First-principles data

An unsupported (101) film with a thickness of 0.66 nm, made of Al3 Ru2 (I4/mmm) (11-layer slab, Al-terminated on both sides, outermost Al–Al interlayer spacing 0.58 Å before relaxation) was studied in RPBE on rescaled r2SCAN geometries (remark: not checked against measurements), where its energy per atom relative to the bulk crystal at 0 K (excess atoms referenced to Al metal) equals 0.396 eV/atom and its 0 K surface excess energy per nominal area with a metallic Al reservoir for off-stoichiometric atoms equals 1.52 J m⁻².